First-principles data

According to r²SCAN+U, LiNi<sub>3</sub>O<sub>6</sub> (C2/m, monoclinic) has a calculated direct gap E<sub>g</sub>^dir of 0.95 eV.